PBEsol ΔSCF on r2SCAN+rVV10 geometries gives a surface Hf atom (bonded to 6 O, and to F of the adsorbate; 1.2 Å below the adsorbate-free surface's top heavy atom) beside reacted hexafluoroacetylacetone (enol) (split into C5HF6O2 (on Hf) and H (on O)) on HfO₂(1̄11) (monoclinic, clean surface) (adsorption density 0.76 nm⁻²) (remark: its lab check passed, but had no case like this; other products may be lower; less sure for a transition metal in a compound) a Hf 4f7/2 BE shift from the substrate signal of 0.26 eV.